| Formula | System | Functional | Ru–O_carboxyl bond distance [Å] | Shortest Ru–O(water) distance [Å] | d_max(Ru–OH2) [Å] |
|---|---|---|---|---|---|
| aqueous [Ru(C2H3O2)2(H2O)4] | octahedral, singlet, ligand bound by 2 carboxyl O; ligand, in any protonation state: acetate | B3LYP-D4/C-PCM with no outer waters | 2.091 | 2.138 | 2.167 |